{"formula": "B4AlP3As2", "sg": "#44", "xc": "MS0", "volume [Å³ per atom]": 14.1}
{"formula": "TaW7", "sg": "#65", "xc": "r2SCAN", "volume [Å³ per atom]": 16.1}
{"formula": "MnRuRhGa", "sg": "R3m", "xc": "PBEsol", "volume [Å³ per atom]": 13.1}
{"formula": "CdLa2MnO6", "sg": "R3", "case": "R3 order with 57% unlike pairs", "xc": "HSE06", "volume [Å³ per atom]": 13.2}
{"formula": "CaRhIn", "sg": "Pnma", "xc": "r2SCAN", "volume [Å³ per atom]": 21.8}
{"formula": "PtCuGaMg", "sg": "#216", "xc": "mBEEF", "volume [Å³ per atom]": 14.2}
{"formula": "ZrTl2Ga", "sg": "#139", "xc": "r2SCAN", "volume [Å³ per atom]": 21.9}
{"formula": "SbCr2AlO6", "sg": "#146", "xc": "MACE-MPA-0+D3(BJ) (machine-learned potential)", "volume [Å³ per atom]": 10.9}
{"formula": "In3BN2Sb2", "sg": "#6", "xc": "rVV10", "volume [Å³ per atom]": 22.0}
{"formula": "RaPtCl6", "sg": "#166", "xc": "r2SCAN", "volume [Å³ per atom]": 26.7}
{"formula": "Ta4Pt5Pd", "sg": "P4/mmm", "case": "+3% uniaxial strain along [100]", "xc": "PET-OMAD-S (machine-learned potential)", "volume [Å³ per atom]": 15.9}
{"formula": "Y3Co7Pt2", "sg": "R-3m", "xc": "r2SCAN", "volume [Å³ per atom]": 15.5}